Calculated properties

| Crystal | System | Method | Remark | Result |
|---|---|---|---|---|
| Cl substituting for Si at the coincidence interface of C54 TiSi2(001) with Si-terminated 3C-SiC(111) | 1 solute atom/0.59 nm², supercell matching 3:7 surface cells, rotation θ = 10.7°, ε(SiC) = 1.6%, 1%, with a < b < c | RPBE | the same calculation in r2SCAN missed its lab check; an idealized interface, with no sites tried inside the SiC | change in Griffith work of interfacial separation per solute atom (Rice-Wang, negative if embrittling), solute on the TiSi<sub>2</sub> fracture surface -2.30 eV |
| gas-phase reaction Ta(NtBu)(NMe2)3 + H2O → Ta(NtBu)(NMe2)2(OH) + HNMe2 | - | transition-state theory on ωB97M(2)//PBE0-D3(BJ) | not checked against measurements; the reactants first form a complex; the barrier from the reactants' complex may be much higher | base-10 logarithm of the per-molecule reaction rate in s⁻¹ at 200 °C and p(co-reactant) = 100 Pa 2.9; base-10 logarithm of the per-molecule reaction rate in s⁻¹ at 300 °C and p(co-reactant) = 100 Pa 2.8; base-10 logarithm of the per-molecule reaction rate in s⁻¹ at 400 °C and p(co-reactant) = 100 Pa 2.7 |